{"compound": "amorphous HfO2 with 6.7 OH per nm²", "system": "reaction C6H15Si* + H2O → C6H16OSi + H* at a full inhibitor layer of butyl(dimethylamino)dimethylsilane (bound by SiMe2(nBu)(NMe2) + H* → SiC6H15* + C2H7N; 2.5 per nm²), 1.19 nm² cell", "method": "ωB97M-V//r2SCAN+rVV10", "remark": "r2SCAN+rVV10 missed its lab check on layers' densities and losses; one patch of a glass that a learned potential made; the saddle may be that of another motion", "ETS − EIS, with the adsorbed state as initial state (IS) [eV]": 1.20, "saddle-point energy relative to the isolated reactants [eV]": 0.15}